DFT results

BLYP run on Ag6InSb (Pmm2), neutral point defect Ag_In, supercell of 32 atoms finished: N(E) within ~0.4 eV of EF = 0.279 states/eV per atom
PBEsol+DMFT run on LaCoPdSb2 (P4/nmm), (110)-oriented surface, 4.5 Å thin film finished: highest long-lived on-site d-electron moment in the paramagnetic (PM) phase = 0.445 Bohr magnetons, maximum instantaneous local moment of a d shell = 1.520 Bohr magnetons, quasiparticle mass enhancement 1/Z = 1.327
MACE-MPA-0 (machine-learned potential) run on ScAsTe (Pnma) finished: GH = 36.11 GPa, Hill-averaged Young's modulus = 89.65 GPa, VRH Poisson's ratio = 0.241, isotropic aggregate VP = 4.191 km/s, isotropic aggregate VS = 2.448 km/s, Debye temperature ΘD from the average sound velocity = 285.3 K
r²SCAN-L run on Mg2AuAg (P4/mmm), point defect Ca_Mg, 1 of 16 replaced (remark: doubtful: it includes the strain energy of another functional's geometry) finished: ΔE_sub = 0.1 eV
HSE run on Ti4WRu3 (P4/mmm), (110) surface, 10.8 Å film finished: E_vac − EF = 4.6 eV
r²SCAN run on Zr3TaW8 (P3m1) finished: isotropic aggregate VS = 2.497 km/s, Debye temperature ΘD from the average sound velocity = 316.6 K
r²SCAN+rVV10+SOC run on TaBSe (R-3m), neutral point defect V_Ta, supercell of 24 atoms finished: N(E) within ~0.4 eV of EF = 0.298 states/eV per atom
vdW-DF run on AuSn4Sb2 (C2/m) finished: theoretical VBM–CBM gap = 0.0 eV
r²SCAN+rVV10 run on Sb6S3Se2Te4 (Cm) finished: hole effective mass mh* harmonically averaged over directions = 0.232 mₑ
GGA-PBEsol run on MgZnSe2 (P1), point defect In_Zn (site 2 of 3), 1 of 6 replaced finished: theoretical widest band gap in the vicinity of the Fermi level = 1.246 eV, theoretical E_LUMO − E_HOMO = 0.000 eV
LDA run on La3Zn2 (I4/mmm), (101)-oriented surface, 11.0 Å thin film finished: E_vac − EF = 3.4 eV
GGA-PBEsol run on Y6VO12 (R-3) finished: electron spin polarization in an energy window around EF = -21.71 %, maximum atom-resolved spin moment = 0.147 Bohr magnetons
MACE-MPA-0 (machine-learned potential) run on Ti2TaNbC4 (P4mm) finished: cell volume per atom = 11 Å^3/atom
PBEsol+DMFT run on LaRu2SiP (Fmm2) finished: highest long-lived on-site d-electron moment in the paramagnetic (PM) phase = 0.037 Bohr magnetons, maximum instantaneous local moment of a d shell = 1.440 Bohr magnetons, quasiparticle mass enhancement 1/Z = 1.066
HSE run on CoCu2Al4, (100) slab, roughly 12 angstroms thick, using the ordered phase's crystallographic axes, outermost aluminum atoms replaced by tin finished: E_vac − EF = 4.2 eV
GGA-PBEsol run on SrPtCuAl5 (Imm2) finished: ΔEf = -0.6 eV per atom
HSE06+D3 run on NaCN4H3O (Pmma), sheet, 2 layers finished: theoretical minimum vertical band gap = 6.099 eV
optPBE-vdW run on BaYb2NiO5 (Immm), (100)-oriented surface, 5.5 Å thin film (remark: doubtful: the cells may be in different spin or electronic states, so their differences needn't come from the stated change; 4f moments left out) finished: net magnetization = 0.1 μ_B/atom
r²SCAN+D3(BJ) run on Sr2SCl2 (C2/m) finished: bulk modulus B0 = 22 GPa
LDA run on HfTaSi, (001) slab, roughly 7 angstroms thick, using the ordered phase's crystallographic axes, outermost hafnium atoms replaced by titanium finished: E_vac − EF = 4.1 eV
GGA-PBEsol run on Ag2SiSeTe2 (Cmc21) (remark: doubtful: the gap is so narrow that the bands may be inverted) finished: hole effective mass mh* harmonically averaged over directions = 0.491 mₑ
r²SCAN run on FrTl2F7 (Cmmm), neutral F vacancy (2-fold site), 30-atom cell, from the pure elements finished: defect formation energy = 3.1 eV
r²SCAN run on Ca3MgIn12 (P4/mmm), neutral point defect He_i, supercell of 32 atoms finished: N(E) within ~0.4 eV of EF = 0.414 states/eV per atom
optB88-vdW run on Nb3Ge2 (P4/mbm), (100)-oriented surface, 6.8 Å thin film finished: theoretical VBM–CBM gap = 0.0 eV